First-principles data

## Tl4SeI2 [Pbam]
r2SCAN+rVV10 results
volumetric mass density: 7.20 g/cm³
formation energy with respect to competing phases: 58 meV per atom
atomisation energy per atom: 2.70 eV/atom

## AgGa2AsSe2 [I-4m2, no. 119]
r2SCAN+rVV10 results
volumetric mass density: 5.57 g/cm³
formation energy with respect to competing phases: 24 meV per atom
atomisation energy per atom: 3.42 eV/atom

## CaFe4B4 [P4_2/n, no. 86]
r2SCAN results
volumetric mass density: 5.35 g/cm³
formation energy with respect to competing phases: 37 meV per atom
atomisation energy per atom: 5.31 eV/atom
density of states at the Fermi level: 0.15 per eV per atom

## InAsTe3 [R3m, no. 160]
optB86b-vdW results
volumetric mass density: 6.48 g/cm³
formation energy with respect to competing phases: 21 meV per atom

## Sc4Ni3Si [Pmm2]
r2SCAN results
volumetric mass density: 4.72 g/cm³
formation energy with respect to competing phases: 53 meV per atom
atomisation energy per atom: 4.89 eV/atom
density of states at the Fermi level: 0.89 per eV per atom

## RbZnBi [P63/mmc]
r2SCAN+rVV10 results
volumetric mass density: 5.67 g/cm³
formation energy with respect to competing phases: -31 meV per atom
atomisation energy per atom: 2.05 eV/atom
density of states at the Fermi level: 0.02 per eV per atom

## LiCaPaF8 [I-4, no. 82]
r2SCAN results
volumetric mass density: 4.74 g/cm³
formation energy with respect to competing phases: 0 meV per atom
atomisation energy per atom: 5.50 eV/atom

## InAsSe [Pnma, no. 62]
r2SCAN+rVV10 results
volumetric mass density: 5.56 g/cm³
formation energy with respect to competing phases: 41 meV per atom
atomisation energy per atom: 3.22 eV/atom

## Fe21O23 [P1, no. 1]
r2SCAN+U+rVV10 results
volumetric mass density: 5.62 g/cm³
formation energy with respect to competing phases: 38 meV per atom

## ZnIn2Se4 [I-4]
r2SCAN+rVV10 results
volumetric mass density: 5.41 g/cm³
formation energy with respect to competing phases: -19 meV per atom
atomisation energy per atom: 3.28 eV/atom
lab value: density 5.36 g/cm³ (tetragonal, directly measured, not X-ray)

## Ho2Co2GeC [Immm]
r2SCAN results
volumetric mass density: 8.89 g/cm³
formation energy with respect to competing phases: 50 meV per atom
density of states at the Fermi level: 0.26 per eV per atom

## BaCoSiO4 [P6_3, no. 173]
r2SCAN+U+rVV10 results
volumetric mass density: 4.65 g/cm³
formation energy with respect to competing phases: 24 meV per atom

## CuGa2AsTe2 [I-4m2]
r2SCAN+rVV10 results
volumetric mass density: 5.82 g/cm³
formation energy with respect to competing phases: 17 meV per atom
atomisation energy per atom: 3.39 eV/atom

## Cs2P3 [Fmmm, no. 69]
r2SCAN results
volumetric mass density: 3.28 g/cm³
formation energy with respect to competing phases: -65 meV per atom
atomisation energy per atom: 2.92 eV/atom

## pyrite-type MgSe2
r2SCAN+rVV10 results
volumetric mass density: 4.53 g/cm³
formation energy with respect to competing phases: -22 meV per atom
atomisation energy per atom: 3.41 eV/atom

## chalcopyrite CdSnAs2
r2SCAN results
volumetric mass density: 5.58 g/cm³
formation energy with respect to competing phases: -63 meV per atom
atomisation energy per atom: 2.72 eV/atom
density of states at the Fermi level: 0.00 per eV per atom
lab value: density 5.72 g/cm³ (chalcopyrite)